## Ga1 Re5 (Cmmm), +3% (100) biaxial strain, out-of-plane dimension fixed
DFT (r2SCAN) results
DOS within ~0.2 eV of EF: 0.955 states/eV per atom
E_strain: 51.55 meV/atom
direction-averaged in-plane stress σip (positive for tension): 17.23 GPa

## C1 Hf2 N3 V2 (Cmmm)
DFT (LDA) results
DOS within ~0.2 eV of EF: 0.531 states/eV per atom

## Ta4 W1 (R3̄m), using the V₄W cell parameters
DFT (LDA) results
DOS within ~0.2 eV of EF: 0.775 states/eV per atom

## B1 HfN, under uniaxial strain of -2.4% in the [111] direction
DFT (r2SCAN) results
DOS within ~0.2 eV of EF: 0.285 states/eV per atom
average Fermi velocity: 11.26 10⁵ m/s
E_strain: 7.462 meV/atom
applied uniaxial stress (σ > 0 for tension): -8.499 GPa